Simulation summary

We ran r2SCAN on ZrU₂S₅ in Pnma, no. 62 and found that its rms displacement along one axis at 298 K (U) is 0.082 Å, its rms displacement along one axis at 298 K (Zr) is 0.077 Å and its rms displacement along one axis at 298 K (S) is 0.084 Å.
We ran r2SCAN on PtMg₂Ag₃O₆ in C2/m, no. 12 (600 K) (remark: metallic, and in good metals electrons carry most of the heat; the lattice part leaves out scattering by electrons, so may be too high) and found that its lattice thermal conductivity (a) is 5.2 W/(m K), its lattice thermal conductivity (b) is 5.0 W/(m K) and its lattice thermal conductivity (c) is 10 W/(m K).
When AgZn2InTe4 in I-42m is calculated with r²SCAN+rVV10, the rms displacement at 298 K (Ag, c) is 0.153 Å, the rms displacement at 298 K (Ag, perpendicular to c) is 0.161 Å, the rms displacement at 298 K (Zn, c) is 0.136 Å, the rms displacement at 298 K (Zn, perpendicular to c) is 0.135 Å, the rms displacement at 298 K (In, c) is 0.117 Å and the rms displacement at 298 K (In, perpendicular to c) is 0.127 Å.
We ran r²SCAN+rVV10 and r²SCAN on Ga₂Te₅ in Cc, no. 9 and found that its strongest Raman line is 116 cm-1, its strongest Raman line percent of area is 26, its strongest Raman line efficiency is 44000 ×10⁻⁹ per cm per sr, its total Raman efficiency is 170000 ×10⁻⁹ per cm per sr and its mean electronic permittivity is 13.03.
When BiYO₄ in P2/c, no. 13 (600 K) is calculated with r2SCAN, the median free path (heat carriers) is 4.4 nm, the median speed (heat carriers) is 2.5 km/s and the median lifetime (heat carriers) is 1.9 ps.
We ran r2SCAN on Ca2AgF6 in P-1 (at 300 K) and found that its cubic forces at classical thermal displacements percent of harmonic is 22, its four phonon percent of heat carrying phonons scattering is 10 and its tunnelling percent of conductivity is 19.
We ran r²SCAN+U on MgFe2PdO6 in R3 (at 600 K) and found that its lattice thermal conductivity is 6.2 W/(m K), its isotopically pure lattice thermal conductivity is 6.2 W/(m K), its lattice thermal conductivity in 100 nm grains is 4.4 W/(m K), its lattice thermal diffusivity is 1.7 mm²/s, its isochoric heat capacity is 3.71 MJ/(m³ K) and its heat capacity weighted anharmonic linewidth percent of frequency is 3.0.
We ran r2SCAN on CuYGe in P6₃/mmc, no. 194 and found that its electron phonon coupling lambda is 0.34, its three lowest branches share of lambda is 39 %, its superconducting temperature is 0.00 K, its superconducting temperature anisotropic is 0.11 K, its Sommerfeld coefficient with phonon enhancement is 3.5 mJ/(K² mol of formula units) and its states of both spins at Fermi level is 0.37 per eV per atom.